First-principles data

K2NiF4-type Sr₂CrO₄ by DFT-r2SCAN => heat of formation -2.8 eV/atom
Ti₂Mo₃WC₃ in P3m1, #156 by DFT (LDA) => heat of formation -0.4 eV/atom
γ-CuI in F-43m by GW (G0W0 from HSE06) => theoretical band gap 2.7 eV [measured: band gap = 3.1 eV (approximate value)]
BaMgZnGa2 in I-4m2 by MACE-MPA-0 (machine-learned potential) => elastic constant C44 31.52 GPa, ν_VRH 0.247, longitudinal wave velocity of the polycrystalline aggregate 3.646 km/s, vt (polycrystal) 2.114 km/s, elastic Debye temperature θD 240.4 K